* a regular In-O bond near the interface of amorphous Al2O3 on bixbyite In2O3(001), 0.3 Å into the amorphous Al2O3 from interface 1, total charge 0, reaction: In-O + H2 → In-H + H-O: RPBE (remark: one path at one site in one model; the bonds that change differ from those named; the products have a lower arrangement; not checked against measurements) activation energy of the reverse reaction 0.66 eV, reaction energy, ΔE -0.47 eV
* silicon (Si), Zn-vacancy complex (Zn_Si–Va_Si), charge -2, spin 1, about C3v symmetry, nucleus: Si with 3 Si at 2.33 to 2.36 Å and 1 Zn at 2.38 Å, 4.33 Å from the atom with the most spin, mean of 3 alike: DD-PBE0 on HSE06 geometries (remark: the isotropic part lacks core polarization) isotropic hyperfine interaction with the ²⁹Si nucleus -11.2 MHz, b(²⁹Si) (A∥ = a + 2b) -2.29 MHz
* the reaction Mo(cyclo[C(CHCH3)CHCHCHCHCH])* → Mo* + cyclo[C(CHCH3)CHCHCHCHCH]* on Mo(111): rev-vdW-DF2 (remark: this method puts whole depositions too far uphill) reaction energy with each species adsorbed separately 0.23 eV
* Hf0.5Zr0.5O2 with the monoclinic P21/c structure and 6.25% cationic substitution by Ti, clamped to the polar phase's (111) plane at -1% biaxial strain, in its own lowest orientation, one quasi-random Hf15Zr15Ti2O64 cell: r2SCAN+rVV10 (remark: the monoclinic phase is strongly distorted) mean q_B(Ti) 2.36 e, mean q_B(Hf) 2.73 e, mean q_B(Zr) 2.69 e, mean q_B(O) -1.34 e